First-principles data

We ran transition-state theory on HSE06-D3(BJ)//r2SCAN+rVV10 on the reaction N-H* + As(NMe2)3 → N-As(NMe2)2* + HNMe2 (first ligand exchange) on β-Si3N4(0001) with 6.0 NH2 and 6.0 NH per nm² (1.50 nm² cell) (remark: r2SCAN+rVV10 missed its lab check on barriers) and found that its log10 surface reaction rate constant (s⁻¹, from the adsorbed state, 100 °C) is -5.6, its log10 surface reaction rate constant (s⁻¹, from the adsorbed state, 200 °C) is -1.8, its log10 surface reaction rate constant (s⁻¹, from the adsorbed state, 300 °C) is 0.7 and its log10 surface reaction rate constant (s⁻¹, from the adsorbed state, 400 °C) is 2.4.

We ran transition-state theory on HSE06-D3(BJ)//r2SCAN+rVV10 with a ωB97M-V cluster correction on the reaction O-H* + O-Ga(OH)2* → (O)2Ga(OH)* + H2O (condensation; following O-H* + GaMe3 → O-GaMe2* + CH4 and then O-GaMe2* + H2O → O-GaMe(OH)* + CH4 and then O-GaMe(OH)* + H2O → O-Ga(OH)2* + CH4; the grafted Ga is bonded to one O and one OH of the surface) on amorphous SiO2 surface with 4.1 OH groups per square nanometer (lateral cell size 1.45 nm²) (remark: not checked against measurements; one patch of a glass that a learned potential made; the products lie above the transition state) and found that its decimal log of the per-second rate constant for surmounting the reaction barrier at 100 °C is 6.7, its decimal log of the per-second rate constant for surmounting the reaction barrier at 200 °C is 7.9, its decimal log of the per-second rate constant for surmounting the reaction barrier at 300 °C is 8.7 and its decimal log of the per-second rate constant for surmounting the reaction barrier at 400 °C is 9.3.